DFT results

At the r2SCAN+rVV10 level, the reaction Si-O + H2 → Si-H + H-O of one molecule with one Si-O bond in densified amorphous SiO2 (at one 1.65 Å bond picked for a low transition state, with the attacked Si bonded to 4 O, and the leaving O to 2 Si at an angle of 124° to the bond) (remark: the glass is a bond-switching model) shows a zero-point energy correction to the pre-reaction complex energy (relative to the free gas and the empty glass) of 0.14 eV, a ZPE correction to the barrier measured from the separated reactants (free gas and empty glass) of 0.12 eV and a ΔZPE of reaction (vs. free molecule + bare glass) of 0.27 eV.
According to r2SCAN, an O atom (bonded to 1 In and 1 Ga; to 2 In and 1 Ga without the defect; 3.92 Å from the defect) at interstitial H (charge -1; as a hydroxyl; nearest metals In at 2.6 Å, In at 2.7 Å, In at 2.7 Å, In at 3.0 Å and In at 3.1 Å) in amorphous mixed oxide of indium, gallium and zinc in the atomic proportions 4:1:1 (remark: such values missed their lab check; a learned potential made the glass; it may ionize in a larger cell; metals trap two of the electrons, and in HSE06 such forms are almost never as stable as charge +1) has a C_Q(¹⁷O) of -4.57 MHz and an electric-field-gradient (EFG) asymmetry η of 0.86.
According to ωB97M-V with measured sublimation enthalpies and rev-vdW-DF2's formation energy of the solid, the reaction Co(CO)4(g) + SiH3N(CH3)2(g) → CoSi(s) + CH3NCH2(g) + 4 CO(g) + 2 H2(g) (remark: this method missed its lab check) has a ΔH(298 K) of reaction of 0.09 eV.
According to r2SCAN+rVV10, O3 on the bare Cu2O(111) surface (coverage 0.81 per nm², intact) (remark: the gap nearly closes, so it's sensitive to the cell and method; distant slab atoms move, so it may depend on the cell's size; the surface is metastable, as it has a lower form) has a largest O-O bond length change, adsorbed minus free molecule of 0.128 Å.
According to r2SCAN on HSE06 geometries, a pair made of Ge on the Zr site and La on the Zr site in monoclinic ZrO2 (#14) (charge 0, spin 1/2, about C1 symmetry, nucleus: O with 1 Ge at 1.87 Å, 1 O at 2.15 Å, 1 Zr at 2.17 Å and 1 La at 2.52 Å, 2.15 Å from the atom with the most spin) (remark: a lower, rearranged state exists; in a test radical the isotropic part was over 25% off the all-electron value) has a ¹⁷O A_iso of -78.0 MHz and a ¹⁷O anisotropic HFCC A_aniso (A∥ = A_iso + 2A_aniso) of -65.7 MHz.
According to r2SCAN on HSE06 geometries, W on Hf's site next to interstitial H in HfZrO4 (Pc) (polar orthorhombic phase, Hf and Zr in alternate (001) planes, charge -1, spin 1, about C1 symmetry, nucleus: H with 1 W at 1.70 Å and 1 Zr at 2.03 Å, part of the defect, 1.7 Å from the atom with the most spin) has a ¹H Fermi contact coupling of -31.8 MHz, a ¹H anisotropic hyperfine constant b (A∥ = a + 2b) of 9.64 MHz and a ∫(ρ↑ − ρ↓) dV over the atom's Voronoi cell of 0.075 electrons.
At the rev-vdW-DF2 level, a neighbouring Nb_Mo + C_S defect pair in a free-standing 2H-MoS2 monolayer shows a favoured charge state q for EF in the middle of the gap of -1 e.
According to r2SCAN, interstitial oxygen in amorphous gallium zinc oxide (Ga:Zn = 2:1) (charge -1, with O bonded to Ga at 2.03 Å, Zn at 2.04 Å, Zn at 2.05 Å, Zn at 2.06 Å) (remark: a learned potential made the glass) has a net charge on that O (Bader partitioning) of -1.06 e.